- RuSc$_{2}$Zn$_{3}$ (10$\bar{1}$1) [R$\bar{3}$m]: r2SCAN meta-GGA (remark: on the second side of (10−11), nearest to Sc) r2SCAN final-state (FS) energy of N$_{2}$ split into neighbouring adsorbates -3.17 eV
- BaO$_{6}$TeV [P$\bar{3}$1c]: r²SCAN+U formation energy from the elements -2.24 eV per atom
- La$_{2}$O$_{7}$Sc$_{2}$Sr [I4/mmm]: HSE06 hybrid DFT calculated minimum direct band gap 5.10 eV, calculated density 5.55 g/cm3, decomposition energy (negative if stable) 44 meV atom⁻¹
- As$_{2}$CdCuLa [P3m1]: r2SCAN meta-GGA calculated density 6.63 g/cm3, decomposition energy (negative if stable) 26 meV atom⁻¹, atomization energy per atom 3.73 eV per atom
- CdCs$_{2}$Pd$_{2}$ [R$\bar{3}$m]: r²SCAN+rVV10 maximum local magnetic moment 0.01 μB, magnetization 0.02 T, absolute DOS spin polarization at E$_{F}$ 13 %
- AgCs$_{2}$Se$_{4}$Ta (001) [Fddd]: r2SCAN meta-GGA specific surface energy 0.11 J/m^2
- CoHf$_{3}$ [Cmcm], dilute limit of Si doping: r2SCAN meta-GGA enthalpy of dissolution per Si atom -1.43 eV, dissolution energy of silicon at saturation 0.94 eV, volume change per Si solute atom 4.1 Å3
- BBeLiO$_{3}$ [P2$_{1}$/c]: HSE06 hybrid DFT calculated minimum direct band gap 8.34 eV
- WC-type zirconium monotelluride (11$\bar{2}$0), sites: 1: RPA, on RPBE's structures hydrogen adsorption energy in the random phase approximation -0.49 eV
- Fe$_{3}$N$_{8}$Sr$_{8}$ [C2/m], neutral V$_{N}$ center, nitrogen-rich environment: r2SCAN meta-GGA defect formation energy 2.20 eV
- AlGaN$_{2}$ [Pna2$_{1}$]: r²SCAN+rVV10 bulk modulus 207 GPa
- Mg2AlSbN4 [Pmn21]: HSE06 hybrid DFT net magnetization 0.00 μB per atom